Crystal  Space group  System  Method  Remark  Result  measured
Ba2GaIrN  P4/mmm, no. 123  -  DFT-HSE06  -  density of states within about 0.4 eV of the Fermi energy 0.508 states/eV per atom  -
MgP3Rh4Y2  C222, no. 21  Hf substituting for Y (Hf(Y)), 1 in 6  DFT-HSE06  -  density of states within about 0.4 eV of the Fermi energy 0.294 states/eV per atom  -
UPS  P4/nmm  (100) surface, 7.4 Å film  PBEsol+SOC  -  density of states within about 0.2 eV of the Fermi energy 1.659 states/eV per atom; highest spin magnetic moment among all atomic sites 1.498 μB; maximum absolute local orbital moment 1.823 μB  -
potassium tribromide  R-3m, no. 166  neutral vacant Br site (Va(Br)) (2-fold site), 32-atom cell  r2SCAN+D4  -  cell spin magnetic moment 0.998 μB; highest spin magnetic moment among all atomic sites 0.298 μB  -
ordered Hg0.25Zn0.75S0.25Te0.75  Amm2, no. 38  (010) slab, 8.5 Å film  DFT-PBEsol  -  CBM depth below vacuum 4.8 eV  -
ZrTiN  Pmmn  -  DFT-r2SCAN  -  density of states within about 0.4 eV of the Fermi energy 0.666 states/eV per atom  -
CaGa2Ni2  I4/mmm, no. 139  (100) slab, 4.1 Å film  DFT-r2SCAN  doubtful  density of states within about 0.2 eV of the Fermi energy 0.417 states/eV per atom  -
KNaSe2Zn  C2/c, no. 15  -  DFT-HSE06  -  formation energy from the elements -1.1 eV per atom  -
Ge3Si2C  I-4m2  -  MACE-MPA-0 (machine-learned potential)  -  bulk modulus B0 99 GPa  -
IrNiSb2Sr  P4/nmm, no. 129  (100) slab, 11.4 Å film  DFT-HSE06  -  calculated energy gap 0.0 eV  -
Sc2Se3  Fddd  -  N12  -  calculated energy gap 0.6 eV  band gap 2.13 eV
pyrochlore indium pyrosilicate  -  Cu substituting for Si (Cu(Si)), 1 in 8  PBEsol+DMFT  -  highest long-lived on-site d-electron moment in the paramagnetic (PM) phase 0.481 μB; max. d-shell μ_inst 0.999 μB  -